Simulation summary

bare Ru(0001) slab, reaction RuCpEt(CO)2 → C9H9O2Ru* + H* (by C-H scission; RuCpEt(CO)2 = dicarbonyl(cyclopentadienyl)(ethyl)ruthenium), 1.01 nm² of surface per supercell by r2SCAN+rVV10 -> C-H distance at the transition state (a bond that the reaction breaks) 1.43 Å, lower bound on the transition state's imaginary frequency 743 cm-1, zero-point correction to the transition-state energy (relative to the separated reactants) -0.22 eV
bare W(110) slab, reaction EtOH → C2H5O* + H* (by C-H scission; EtOH = ethanol), 1.13 nm² of surface per supercell by r2SCAN+rVV10 -> C-H distance at the transition state (a bond that the reaction breaks) 1.49 Å, lower bound on the transition state's imaginary frequency 1076 cm-1